Simulation summary

MACE-MPA-0 (machine-learned potential) predicts that Mg5In6Ga (Immm) has a modulus of rigidity (Hill average) of 11.12 GPa, an aggregate Young's modulus Y (VRH) of 30.49 GPa, a Poisson's ratio (Voigt–Reuss–Hill average) of 0.371, a speed of sound (longitudinal, polycrystalline) of 3.230 km/s, a polycrystalline shear wave velocity of 1.463 km/s and a θD^el of 171.6 K.
PET-OMat-S (machine-learned potential) gives La1 N1 Se1 Sr1 (Pca21, orthorhombic) a modulus of rigidity (Hill average) of 21.77 GPa, an aggregate Young's modulus Y (VRH) of 55.03 GPa, a Γ-point frequency of the computational cell's topmost phonon branch of 505.9 cm^-1, a Poisson's ratio (Voigt–Reuss–Hill average) of 0.264, a speed of sound (longitudinal, polycrystalline) of 3.741 km/s and a polycrystalline shear wave velocity of 2.119 km/s.
PET-OMAD-S (machine-learned potential) gives Mg1 Pb4 Sn4 Te10 Zn1 (Pm, monoclinic) a modulus of rigidity (Hill average) of 17.63 GPa, an aggregate Young's modulus Y (VRH) of 46.41 GPa, a Γ-point frequency of the computational cell's topmost phonon branch of 187.4 cm^-1, a Poisson's ratio (Voigt–Reuss–Hill average) of 0.316, a speed of sound (longitudinal, polycrystalline) of 3.004 km/s and a polycrystalline shear wave velocity of 1.558 km/s.
MACE-MPA-0 (machine-learned potential) predicts that Zn2Ge2SbAs3 (C2) has a modulus of rigidity (Hill average) of 24.61 GPa, an aggregate Young's modulus Y (VRH) of 64.78 GPa, a Γ-point frequency of the computational cell's topmost phonon branch of 240.5 cm^-1, an alloy formation enthalpy from the I-42d parent compounds ZnGeAs2 and ZnGeSb2 of 10.44 meV per atom, a Poisson's ratio (Voigt–Reuss–Hill average) of 0.316 and a speed of sound (longitudinal, polycrystalline) of 4.194 km/s.
r²SCAN gives In2 N8 Sc3 Y3 (P2/m, monoclinic) a modulus of rigidity (Hill average) of 117.0 GPa, an aggregate Young's modulus Y (VRH) of 290.0 GPa, a Poisson's ratio (Voigt–Reuss–Hill average) of 0.240, a speed of sound (longitudinal, polycrystalline) of 7.582 km/s, a polycrystalline shear wave velocity of 4.436 km/s and a θD^el of 623.2 K.
PET-OMAD-S (machine-learned potential) gives Al5 As1 Ga1 P5 (P1, triclinic) a modulus of rigidity (Hill average) of 41.61 GPa, an aggregate Young's modulus Y (VRH) of 106.2 GPa, a Γ-point frequency of the computational cell's topmost phonon branch of 430.6 cm^-1, an alloy formation enthalpy from the C2 parent compounds Ga6P5As and Al6P5As of 3.457 meV per atom, a Poisson's ratio (Voigt–Reuss–Hill average) of 0.276 and a calculated Vickers hardness (empirical relation) of 6.282 GPa.
PET-OMat-S (machine-learned potential) predicts that Bi2 Cs1 Pt1 Rb1 (Cmcm, orthorhombic) has a modulus of rigidity (Hill average) of 5.99 GPa, an aggregate Young's modulus Y (VRH) of 15.70 GPa, a Γ-point frequency of the computational cell's topmost phonon branch of 171.2 cm^-1, a Poisson's ratio (Voigt–Reuss–Hill average) of 0.311, a speed of sound (longitudinal, polycrystalline) of 1.808 km/s and a polycrystalline shear wave velocity of 0.947 km/s.
SevenNet-0+D3(BJ) (machine-learned potential) gives S2 Sb2 Te1 (R3m, rhombohedral) a modulus of rigidity (Hill average) of 9.87 GPa, an aggregate Young's modulus Y (VRH) of 27.18 GPa, an elastic modulus C11 of 56.05 GPa, an elastic modulus C12 of 31.73 GPa, an elastic modulus C13 of 27.60 GPa and an elastic modulus C33 of 46.71 GPa.
MACE-MPA-0 (machine-learned potential) predicts that Ag2 Cu1 In4 (C2/m, monoclinic) has a modulus of rigidity (Hill average) of 13.78 GPa, an aggregate Young's modulus Y (VRH) of 37.91 GPa, a Poisson's ratio (Voigt–Reuss–Hill average) of 0.376, a speed of sound (longitudinal, polycrystalline) of 2.949 km/s, a polycrystalline shear wave velocity of 1.317 km/s and a θD^el of 157.7 K.
PBEsol predicts that Y2AlN3 (C2/m) has a modulus of rigidity (Hill average) of 92.47 GPa, an aggregate Young's modulus Y (VRH) of 231.2 GPa, a Poisson's ratio (Voigt–Reuss–Hill average) of 0.250, a speed of sound (longitudinal, polycrystalline) of 7.139 km/s, a polycrystalline shear wave velocity of 4.121 km/s and a θD^el of 586.2 K.
MEAM (force field) predicts that Ti3Ni5 (Amm2) has a modulus of rigidity (Hill average) of 58.63 GPa, an aggregate Young's modulus Y (VRH) of 154.2 GPa, a Γ-point frequency of the computational cell's topmost phonon branch of 335.2 cm^-1, a mixing energy relative to Ti and Ni in the P63/mmc structure of -347.1 meV per atom, a Poisson's ratio (Voigt–Reuss–Hill average) of 0.315 and a speed of sound (longitudinal, polycrystalline) of 5.543 km/s.
SevenNet-0 (machine-learned potential) gives Al2SeSTe (Cc) a modulus of rigidity (Hill average) of 13.51 GPa, an aggregate Young's modulus Y (VRH) of 33.04 GPa, a Γ-point frequency of the computational cell's topmost phonon branch of 421.9 cm^-1, a Poisson's ratio (Voigt–Reuss–Hill average) of 0.223, a speed of sound (longitudinal, polycrystalline) of 3.320 km/s and a polycrystalline shear wave velocity of 1.982 km/s.
SevenNet-l3i5+D3(BJ) (machine-learned potential) predicts that Sr3CaCu2Sb2 (P-4m2) has a modulus of rigidity (Hill average) of 13.18 GPa, an aggregate Young's modulus Y (VRH) of 35.82 GPa, a Γ-point frequency of the computational cell's topmost phonon branch of 157.9 cm^-1, an alloy formation enthalpy from the Fm-3m parent compounds Sr2CuSb and Ca2CuSb of 10.69 meV per atom, a Poisson's ratio (Voigt–Reuss–Hill average) of 0.359 and a speed of sound (longitudinal, polycrystalline) of 3.458 km/s.
PET-MAD-S 1.6 (machine-learned potential) predicts that As2 S1 Sc3 (C2/m, monoclinic) has a modulus of rigidity (Hill average) of 58.66 GPa, an aggregate Young's modulus Y (VRH) of 143.2 GPa, a Poisson's ratio (Voigt–Reuss–Hill average) of 0.220, a speed of sound (longitudinal, polycrystalline) of 6.048 km/s, a polycrystalline shear wave velocity of 3.623 km/s and a θD^el of 442.5 K.
PET-MAD-S 1.6+D3(BJ) (machine-learned potential) gives ordered Hf0.5Zr0.5Se2 (P2/m, monoclinic) a modulus of rigidity (Hill average) of 19.64 GPa, an aggregate Young's modulus Y (VRH) of 49.50 GPa, an alloy formation enthalpy from the R-3m parent compounds ZrSe2 and HfSe2 of -0.006 meV per atom and a Poisson's ratio (Voigt–Reuss–Hill average) of 0.261.
r²SCAN predicts that Al2 As1 In1 P2 (Imm2, orthorhombic) has a modulus of rigidity (Hill average) of 42.22 GPa, an aggregate Young's modulus Y (VRH) of 107.4 GPa, a Poisson's ratio (Voigt–Reuss–Hill average) of 0.271, a speed of sound (longitudinal, polycrystalline) of 6.038 km/s, a polycrystalline shear wave velocity of 3.382 km/s and a θD^el of 394.6 K.